DFT results

DD-RSH-CAM gives Cu_i in zinc-blende GaSb in #216 (remark: the guest may have taken a host atom's site) a shortest Cu–Ga bond length, q = -1 of 2.44 angstrom. RPA@PBEsol//r2SCAN+rVV10 predicts that the reaction HCl(g) → HCl(surface, split or whole) on initially bare bixbyite Y2O3(111), after adsorbing 6.2 HCl per nm² (1.94 nm² cell) (remark: not checked against measurements; a rebuilt layer, which a real surface needn't reach) has a mean reaction energy between zero coverage and this coverage of -1.99 eV. r2SCAN-D4//ωB97X-D3(BJ) gives the appearance of Br⁺ from gaseous RhClBr2 under electron impact (co-products: RhClBr + 2 e⁻) (remark: not checked against measurements; a ground state's spin is unsure) a thermodynamic threshold (T = 0 K) of 13.77 eV. DFT (r2SCAN) predicts that polar orthorhombic (Pca21) ZrO2 (stress-free, uniform polarization reversal with the polar and spacer layers swapping roles) (remark: not checked against measurements) has a ferroelectric polarization P_s along c, half of the total reversal 2P_s of 51.7 μC/cm².